DFT results

We ran rev-vdW-DF2 on Bi substituting for Mg (site 1 of 2) in Mg3H4O5 (space group P-3m1) (1 in 12) and found that its cell spin magnetic moment is 0.938 μB and its maximum local spin moment is 0.276 μB.
When a neutral boron self-interstitial in europium hexaboride (EuB6) (space group Pm-3m) (28-atom cell) is calculated with r2SCAN+D4, the cell spin magnetic moment is 27.39 μB and the maximum local spin moment is 6.635 μB.
We ran DFT-PBEsol on a neutral scandium vacancy defect (site 1 of 2) in Sc4In3N7 (space group C2/m) (42-atom cell) (remark: doubtful) and found that its cell spin magnetic moment is 1.001 μB.
When a neutral aluminum-on-arsenic antisite (next to 2 Al and 2 In) in ordered In0.25Al0.75As (space group P-4m2) (32-atom cell) is calculated with DFT (LDA) (remark: doubtful), the cell spin magnetic moment is 0.002 μB.
We ran revTPSS on a carbon atom occupying a nitrogen lattice site (site 1 of 2) in β-silicon nitride (space group P63/m) (1 in 16) and found that its cell spin magnetic moment is 1 μB and its maximum local spin moment is 0.358 μB.
When a neutral Te vacancy (next to 4 Bi and 2 Sb) in a sheet of BiSbSe2Te (20-atom cell) is calculated with DFT-PBEsol (remark: doubtful), the cell spin magnetic moment is 0.215 μB and the maximum local spin moment is 0.025 μB.
When a neutral antimony vacancy defect (site 3 of 4) in Bi2Sb4Se2Te7 (space group P1) (30-atom cell) is calculated with PBE+D3(BJ) (remark: doubtful), the cell spin magnetic moment is 0.249 μB and the maximum local spin moment is 0.038 μB.
We ran DFT (LDA) on a neutral S vacancy (site 2 of 5) in Hf4TiS10 (space group P-1) (30-atom cell) and found that its cell spin magnetic moment is 0.001 μB and its maximum local spin moment is 0.000 μB.
When a bismuth atom occupying a tellurium lattice site (next to 2 Cd, 1 Mg and 1 Zn) in MgCd2ZnTe4 (space group Amm2) (1 in 16) is calculated with PBEsol+U (remark: doubtful: the moment doesn't fit the electron count, so bands are partly filled on this k-mesh), the cell spin magnetic moment is 0.515 μB and the maximum local spin moment is 0.184 μB.
When a neutral Cd vacancy in Cd3ZnS4 (space group P-43m) (32-atom cell) is calculated with DFT (LDA) (remark: doubtful: the moment doesn't fit the electron count, so bands are partly filled on this k-mesh), the cell spin magnetic moment is 0.717 μB and the maximum local spin moment is 0.064 μB.
When a neutral calcium vacancy defect in matlockite-type CaFCl (48-atom cell) is calculated with r2SCAN+D4, the cell spin magnetic moment is 2 μB and the maximum local spin moment is 0.198 μB.
When a lead atom occupying a gallium lattice site in a sheet of ordered Al0.5Ga0.5Cl3 (1 in 4) is calculated with DFT-PBE, the cell spin magnetic moment is 1 μB and the maximum local spin moment is 0.206 μB.
We ran DFT-PBEsol on a neutral copper vacancy defect in cuprous chromite (CuCrO2) (space group C2/m) (32-atom cell) (remark: doubtful: the moment doesn't fit the electron count, so bands are partly filled on this k-mesh) and found that its cell spin magnetic moment is 0.853 μB and its maximum local spin moment is 2.666 μB.
When V substituting for Cr in Li2CrO4 (space group Cmcm) (12.5% V) is calculated with r2SCAN+rVV10, the cell spin magnetic moment is 1 μB and the maximum local spin moment is 0.235 μB.
We ran DFT-r2SCAN on a nitrogen atom occupying an oxygen lattice site (4-fold site) in CsSbP2O8 (space group P-3) (4.17% N) and found that its cell spin magnetic moment is 1.001 μB and its maximum local spin moment is 0.584 μB.
When a neutral lanthanum vacancy defect in LaCr2BO6 (space group R32) (40-atom cell) is calculated with DFT-PBE, the cell spin magnetic moment is 3.001 μB and the maximum local spin moment is 2.808 μB.
When a neutral magnesium vacancy defect (5-fold site) in Mg4SnSiO8 (space group P2/m) (28-atom cell) is calculated with SCAN, the cell spin magnetic moment is 2 μB and the maximum local spin moment is 0.461 μB.
When a nitrogen atom occupying an oxygen lattice site (4-fold site) in ordered Hg0.5Zn0.5O (space group P3m1) (1 in 18) is calculated with DFT-PBEsol, the cell spin magnetic moment is 0.991 μB and the maximum local spin moment is 0.158 μB.
When a nitrogen atom occupying an oxygen lattice site in manganese(II) oxide (MnO) (space group R-3m) (under +4.5% of biaxial strain in the (0001) plane, 1 in 16) is calculated with r2SCAN+rVV10 (remark: doubtful), the cell spin magnetic moment is 0.025 μB and the maximum local spin moment is 4.194 μB.
We ran DFT-PBE on a manganese atom occupying an iron lattice site in ScBi2FeO6 (space group R3) (1 in 4) and found that its cell spin magnetic moment is 19 μB and its maximum local spin moment is 3.954 μB.
We ran PBE+D3 on a chlorine atom occupying a selenium lattice site (site 1 of 4) in silicon diselenide (SiSe2) (space group P21/c) (6.25% Cl) and found that its cell spin magnetic moment is 1 μB and its maximum local spin moment is 0.614 μB.
We ran AM05 on a neutral K vacancy (12-fold site) in K3NbO8 (space group I-42m) (24-atom cell) and found that its cell spin magnetic moment is 1 μB and its maximum local spin moment is 0.120 μB.
We ran DFT-PBEsol on a neutral cadmium-on-titanium antisite (site 1 of 2) in MgCdTi2O6 (space group R3) (40-atom cell) and found that its cell spin magnetic moment is 1.999 μB and its maximum local spin moment is 0.268 μB.
We ran DFT-PBE on a neutral Ge vacancy in Si2GeO6 (space group C2) (36-atom cell) and found that its cell spin magnetic moment is 4 μB and its maximum local spin moment is 0.538 μB.
When a neutral aluminum vacancy defect in barium aluminum tantalate (Ba2AlTaO6) (space group P4/mmm) (40-atom cell) is calculated with DFT-PBEsol, the cell spin magnetic moment is 3.002 μB and the maximum local spin moment is 0.286 μB.
We ran DFT-PBE on a neutral aluminum vacancy defect (site 3 of 4) in InAl2N3 (space group P3m1) (36-atom cell) (remark: doubtful: the moment doesn't fit the electron count, so bands are partly filled on this k-mesh) and found that its cell spin magnetic moment is 1.922 μB and its maximum local spin moment is 0.383 μB.
We ran DFT (LDA) on a carbon atom occupying a nitrogen lattice site (site 2 of 3) in GaAl5N6 (space group P31m) (16.7% C) and found that its cell spin magnetic moment is 0.989 μB and its maximum local spin moment is 0.171 μB.
We ran PBE0 on Ga substituting for Si in 3C-SiC (space group F-43m) (1 in 16) (remark: doubtful) and found that its cell spin magnetic moment is 1 μB.
We ran r2SCAN+D3(BJ)-ATM on a neutral nitrogen self-interstitial in ordered In0.5Sc0.5N (space group Cm) (36-atom cell) and found that its cell spin magnetic moment is 1 μB and its maximum local spin moment is 0.190 μB.
We ran revPBE on a neutral Ti vacancy (site 1 of 2) in Ti5SiN8 (space group I-4) (28-atom cell) (remark: doubtful) and found that its cell spin magnetic moment is 3.985 μB.
We ran DFT-PBE on a bismuth atom occupying a silicon lattice site (site 4 of 5) in Ge7Si5 (space group P3m1) (1 in 15) (remark: doubtful) and found that its cell spin magnetic moment is 0.335 μB and its maximum local spin moment is 0.013 μB.
When a nitrogen atom occupying an oxygen lattice site in stishovite (silica) (1 in 16) is calculated with DFT (LDA), the cell spin magnetic moment is 1 μB and the maximum local spin moment is 0.526 μB.